crystal	space group	case	functional	remark	surface energy [J m⁻²]
AlFe2W	P4/mmm	(110) surface plane, film thickness 4.0 Å	r2SCAN meta-GGA	-	2.16
Al2GaC	P6_3/mmc	(10-10) surface plane, film thickness 13.2 Å	HSE06 hybrid DFT	doubtful: it includes the strain energy of another functional's geometry	1.47
Sn5S6	C2/m	(010) surface plane, film thickness 5.6 Å	r2SCAN+rVV10	-	0.77
GaAgOS	P2_1/c	(001) surface plane, film thickness 8.7 Å	r2SCAN meta-GGA	doubtful: it includes the strain energy of another functional's geometry	0.52
BiLaO3	Pnma	(100) surface plane, film thickness 12.9 Å	BEEF-vdW	doubtful: it includes the strain energy of another functional's geometry	0.72
Bi2IrSc4	I4/mcm	(100) surface plane, film thickness 11.0 Å	HSE12	doubtful: it includes the strain energy of another functional's geometry	1.11
Ag5ZrSc4	P4/mmm	(110) surface plane, film thickness 4.7 Å	DFT (PBEsol)	-	1.33
GaCoSc2	Fm-3m	(110) surface plane, film thickness 9.0 Å	DFT (PBEsol)	not the ground state	1.34